DFT results

With DFT-r2SCAN, we obtain for CsCr5Se8 in C2/m a density of 5.42 g/cm³, an energy above competing phases of -24 meV/atom and a cohesive energy of 3.71 eV/atom. With DFT-r2SCAN, we obtain for Sc5Mg3Pd2Cd2 in F-43m a density of 4.72 g/cm³, an energy above competing phases of 6 meV/atom, a cohesive energy of 3.40 eV/atom and a states at Fermi level of 0.72 per eV per atom. In the lab, Li2MgGeSe4 (orthorhombic) shows a density of 3.686 g/cm³ (single crystal, 153 K, calculated from X-ray cell). Calculations on Li2MgGeSe4 in I-4 with HSEsol yield a calculated least direct gap of 3.18 eV, a density of 3.72 g/cm³ and an energy above competing phases of 5 meV/atom. As measured, GaP (F-43m) has a formation enthalpy of -24.9 kcal/mol (sphalerite, 298 K, from cell with black phosphorus, emf). With DFT-r2SCAN, we obtain for zinc-blende GaP in F-43m an energy of formation of -0.53 eV/atom. Calculations on YbOs2Si in Cmcm with DFT-r2SCAN yield a density of 14.91 g/cm³, an energy above competing phases of 243 meV/atom, a cohesive energy of 6.00 eV/atom and a states at Fermi level of 0.92 per eV per atom. Calculations on A15 Nb3In with DFT-r2SCAN yield a density of 8.75 g/cm³, a cohesive energy of 5.48 eV/atom and a states at Fermi level of 1.62 per eV per atom. With DFT-HSE06, we obtain for K3Au3Bi2 in P-3m1 a calculated least direct gap of 2.08 eV. Calculations on Er6Y2Se7 in Fm-3m with DFT-r2SCAN yield an energy of formation of -1.81 eV/atom. With DFT-r2SCAN, we obtain for BeAlB2 in P3m1 a net moment of 0.00 μB/atom. With rev-vdW-DF2, we obtain for ordered ThSe0.5S1.5 in P21/m an energy of formation of -2.08 eV/atom. Calculations on ZrWCo4Ga2 in I41/amd with DFT-r2SCAN yield an energy of formation of -0.28 eV/atom. Calculations on perovskite NdNiO3 in Pnma with r²SCAN+U (remark: 4f moments left out) yield a net moment of 0.20 μB/atom. Experiment gives Li3AlP2 (orthorhombic) a density of 1.866 g/cm³ (X-ray density). Calculations on Li3AlP2 in I-42d with DFT-r2SCAN yield a density of 1.89 g/cm³, an energy above competing phases of 9 meV/atom and a cohesive energy of 3.37 eV/atom. Calculations on Cr2V8O11 in P-1 with r²SCAN+U yield a largest atomic moment of 2.41 μB, a magnetisation of 0.00 T and a lead of parallel spins over the best other order of -262 meV per magnetic atom. As measured, MnO2 (TiO2 type) has a formation enthalpy of -520 kJ/mol. With r²SCAN+U, we obtain for MnO2 in Pa-3 an energy of formation of -1.23 eV/atom. With DFT-r2SCAN, we obtain for Mg2NCl in R-3m a volume of 16.0 Å³/atom. With r²SCANh, we obtain for Li15Sb2As3 in P63/mmc a calculated least direct gap of 2.45 eV, a calculated band gap with spin-orbit coupling of 0.96 eV, a density of 2.73 g/cm³ and an energy above competing phases of 16 meV/atom. Calculations on Eu2TiO5 in P21/m (U: 5, valence: 3) with r²SCAN+U, with Eu³⁺ and U = 5 eV yield a position of the highest filled 4f level by r2SCAN+U of -3.2 eV and a position of the lowest empty 4f level by r2SCAN+U of 2.6 eV. With DFT-r2SCAN, we obtain for Sc5Rh6Si6 in Im-3m a density of 6.10 g/cm³, an energy above competing phases of 123 meV/atom, a cohesive energy of 5.78 eV/atom and a states at Fermi level of 0.48 per eV per atom. Calculations on NbGa4 in Cm with DFT-r2SCAN yield an energy of formation of -0.17 eV/atom. With DFT-r2SCAN, we obtain for KBiTi2O6 in Amm2 a volume of 12.3 Å³/atom. With DFT-HSE06, we obtain for SrLu2ZnO5 in I4/mcm a calculated least direct gap of 5.09 eV. Calculations on CuNi4O5 in C2/m with DFT-r2SCAN yield a volume of 9.1 Å³/atom. Calculations on HgNiF6 in R-3m with DFT-r2SCAN yield a volume of 11.5 Å³/atom.